{"compound": "4H-silicon carbide", "space_group": "P6_3mc", "system": "complex of substitutional boron on the carbon site and substitutional vanadium on the silicon site, 4H polytype, charge -1, spin 1/2, on the quasi-cubic site of C and the quasi-cubic site of Si, about Cs symmetry, nucleus: V with 3 C at 1.97 to 1.98 Å and 1 B at 2.00 Å, part of the defect and with the most spin", "method": "hybrid DFT (HSE06)", "remark": "a mean over unlike nuclei or directions; sensitive to the k-mesh", "Voronoi spin population of the atom [electrons]": 1.013, "integrated s spin density inside the atomic PAW sphere [electrons]": 0.009, "spin-up minus spin-down p occupation in the atom's PAW sphere [electrons]": -0.001, "d-orbital spin population in the atom's PAW sphere [electrons]": 0.986}
{"compound": "amorphous Ga-Zn oxide (Ga:Zn = 5:1)", "system": "O atom (neighbours Ga at 1.84 Å (which has 4 O), Ga at 1.89 Å (4 O), Ga at 1.92 Å (4 O); 2.33 Å from the defect) at an O vacancy (charge +2; the missing O was bonded to 3 Ga; nearest metals Ga at 1.9 Å, Ga at 2.2 Å, Ga at 2.3 Å, Ga at 3.0 Å and Ga at 3.5 Å)", "method": "LAK with a full core hole on r2SCAN geometries", "remark": "such values missed their lab check; a learned potential made the glass", "O K-edge XANES onset shift (same atom, with defect minus without) [eV]": 0.85, "O K-edge absorption centroid shift relative to the same atom without the defect [eV]": 0.29}
{"compound": "β-gallium(III) oxide", "space_group": "C2/m", "system": "hafnium-zinc pair (HfGa–ZnGa), charge +1, spin 1/2, on the Ga site with 4 O at a mean 1.84 Å and the Ga site with 6 O at a mean 2.00 Å, about C1 symmetry, nucleus: Hf with 6 O at 1.97 to 2.18 Å, part of the defect, 4.7 Å from the atom with the most spin", "method": "r2SCAN on HSE06 geometries", "Voronoi spin population of the atom [electrons]": 0.000}
{"compound": "diamond-cubic germanium", "system": "sulfur-oxygen pair (S_Ge–O_i), at the measured lattice, charge +1, Cs symmetry, local vibrational mode: the 3rd highest of 3", "method": "hybrid DFT (HSE06)", "remark": "the cell may be too small", "harmonic vibrational frequency (64-site supercell, single k-point) [cm-1]": 310}
{"compound": "nitrogen interstitial near the heterointerface of an amorphous HfO2 film on amorphous In3GaZn2O8", "system": "0.6 Å into the amorphous In3GaZn2O8 from interface 2, bonded to 2 O at charge +3, bonded to 2 Hf + 1 In + 1 O at charge -1, Fermi level at the VBM of amorphous In3GaZn2O8, against N2 molecules", "method": "DFT (r2SCAN)", "remark": "one site in one model; includes a wider rearrangement of the stack; not converged with the cell's size; not checked against measurements", "formation energy of the +3 charge state [eV]": 0.77, "formation energy of the +2 charge state [eV]": 1.38, "formation energy of the +1 charge state [eV]": 2.45}
{"compound": "α-cristobalite SiO2(101) with 4.9 single silanols per nm²", "system": "band of the bend of OH bonded to Si (mixed with the Si-O stretch of OH bonded to Si; motion of the slab's own bonds; the lower in wavenumber of 2 such; one mode per cell) at the reacting site before the step O-SiMe3* + HfCl4 → O-HfCl3* + SiMe3Cl (earlier: SiMe3(NMe2) binds at O-H and loses NMe2 as HNMe2), 1.6 nm² cell", "method": "r2SCAN+rVV10", "relative weight of the specified vibration in the band [%]": 39}
{"compound": "w-aluminum nitride", "system": "lithium-magnesium pair (LiAl–MgAl), charge 0, spin 3/2, about Cs symmetry, nucleus: Al with 4 N at 1.87 to 1.89 Å, 3.74 Å from the atom with the most spin, mean of 2 alike", "method": "hybrid DFT (HSE06)", "remark": "the isotropic part lacks core polarization", "smallest-magnitude principal value of the ²⁷Al hyperfine tensor [MHz]": -8.16, "intermediate-magnitude principal component of A(²⁷Al) [MHz]": -9.17, "principal ²⁷Al hyperfine coupling of largest magnitude [MHz]": -9.31}
{"compound": "AlSb (F-43m) with Cd on 1.56% of the Al sites (2.7×10²⁰ cm⁻³)", "system": "periodic array of neutral dopants, at the undoped r2SCAN+rVV10 lattice, no spin-orbit coupling", "method": "TASK on r2SCAN geometries", "remark": "not checked against measurements", "doping-induced shift of the lowest VBM-derived level [eV]": -0.315, "share of the valence-band-edge spectral weight in the lowest split level [%]": 13, "shift caused by doping in the second lowest of the levels split from the top of the valence band [eV]": 0.087, "SW of the 2nd-lowest VBM sublevel [%]": 86}